DFT results

Within rSCAN, Co2PtTiSi2 [P-4m2] (in the unit cell of Co2PtNiSi2) is found to have a calculated band gap of 0.00 eV.